First-principles data

We ran HSE06 hybrid DFT on a sheet of WMoO4 [Cm] (3 layers) and found that its ionization energy is 6.9 eV. We ran r²SCAN+rVV10 on iron at the molybdenum position (Fe_Mo) (next to 6 Se) in NbMoSSe3 [No. 156] (1 out of 6) and found that its density of states within about 0.4 eV of the Fermi level is 0.473 states/eV per atom, its spin polarisation near the Fermi level is 19.79 %, its net spin moment of the cell is 1.484 μB and its largest spin moment on one atom is 2.171 μB. We ran DFT (PBEsol) on bismuth at the tin position (Bi_Sn) in Pb2SnSe3 [No. 164] (1 out of 4) (remark: doubtful: it includes the strain energy of another functional's geometry) and found that its substitution energy is 0.5 eV. We ran DFT (PBEsol) on a neutral Mg vacancy (site 1 of 3) in Mg3PAs [Pmm2] (30-atom cell) and found that its mean outward shift of the defect site's first shell of neighbours is 0.122 Å and its largest shift of a host atom is 0.274 Å. We ran r2SCAN meta-GGA on scandium at the titanium position (Sc_Ti) in Ti2CoNiSi8 [No. 65] (1 out of 4) and found that its density of states within about 0.4 eV of the Fermi level is 0.338 states/eV per atom. When B2 CoFe is calculated with PET-OMat-S (machine-learned potential), the shear modulus (Hill average) is 78.63 GPa, the Young's modulus (Hill average) is 205.7 GPa, the elastic constant C11 is 232.4 GPa, the elastic constant C12 is 151.6 GPa and the elastic constant C44 is 122.5 GPa. We ran r2SCAN meta-GGA on Si2GeO6 [C222] (remark: doubtful: the cell and its end members may not have kept one structure) and found that its energy of mixing from SiO2 and GeO2 in the P6222 structure is 3.115 meV/atom. When a hexagonal zinc telluride(11-20) slab [No. 186] (10.7 Å thick film) is calculated with DFT (PBE), the ionization energy is 5.2 eV. Experiment gives ZnTe (F-43m) an ionisation energy of 5.79 eV. We ran MACE-MPA-0 (machine-learned potential) on a neutral nitrogen vacancy (V_N) (next to 3 Al and 1 Sc) in ScAl3N4 [No. 25] (32-atom supercell, referenced to the pure elements) and found that its defect formation energy is 4.3 eV. We ran revPBE on an AuSn2(111) slab [No. 225] (11.5 Å thick film) and found that its work function is 4.0 eV. When TaNbVN3 [No. 38] is calculated with DFT (PBEsol), the density of states within about 0.4 eV of the Fermi level is 0.159 states/eV per atom. When the (10-10) surface of Zr2AlN [P63/mmc] (14.1 Å film) is calculated with DFT (PBE), the mean distance to the nearest neighbour is 2.409 Å, the distance between the film's outermost nuclei is 12.64 Å and the shortest distance between two atoms is 2.199 Å. We ran r²SCAN+D3(BJ) on a magnesium germanium nitride(11-20) slab [No. 156] (9.7 Å thick film) and found that its surface energy is 1.4 J/m2. We ran rev-vdW-DF2 on a neutral molybdenum antisite on the tellurium site (Mo_Te) (site 5 of 7) in Mo4SeTe7 [No. 156] (36 atoms/cell) (remark: doubtful: the moment doesn't fit the electron count, so bands are partly filled on this k-mesh) and found that its calculated gap between filled and empty levels is 0.000 eV. We ran MACE-MPA-0+D3(BJ) (machine-learned potential) on a sheet of rhombohedral Bi2Se3 [R-3m] (2 layers) and found that its cleavage energy is 0.4 J/m2. When Pb3Sn2S2Se3 [No. 166] is calculated with DFT (PBE), the lattice constant a is 4.292 Å, the lattice constant c is 52.60 Å, the density is 6.888 g/cm³, the mean distance to the nearest neighbour is 3.015 Å and the shortest distance between two atoms is 2.953 Å. When the (110) surface of LiGe2N3 [Cmc21] (4.8 Å film) is calculated with DFT (PBEsol), the electron affinity is 3.3 eV. When Fe4Co [No. 166] is calculated with DFT (PBE), the largest spin moment on one atom is 2.585 μB. We ran DFT (PBEsol) on a CoCu(11-20) slab [No. 187] (4.9 Å thick film) and found that its net moment is 0.9 μB/atom. We ran DFT (PBEsol) on the (001) surface of RuNi2Si6 [Immm] (5.8 Å film) and found that its surface energy is 1.9 J/m2. We ran HSE06@PBE on InGaP2 [P3m1] and found that its calculated band gap is 1.2 eV. Experimentally, InGaP2 (phase not stated) has a band gap of 1.83 eV (p-type). When phosphorus at the tellurium position (P_Te) (site 2 of 3) in Cd2Zn4S3Te3 [No. 8] (1 out of 9) is calculated with r2SCAN meta-GGA, the lattice constant a is 13.80 Å, the lattice constant b is 4.071 Å, the lattice constant c is 11.91 Å, the mean distance from the doped site to its 4 nearest neighbours is 2.340 Å and the change in volume per atom is -2.213 %. When a 2D slab of Pt4SeS3Te4 is calculated with DFT (PBEsol) (remark: doubtful: the cell and its end members may not have kept one structure), the energy of mixing from PtSeTe and PtSTe as such sheets is -1.530 meV/atom. When a B1 rubidium chloride(001) slab (9.8 Å thick film) is calculated with PBE0@PBE, the calculated smallest direct gap is 6.780 eV. As measured, bulk RbCl (NaCl type, Fm-3m) has a band gap of 8.2 eV.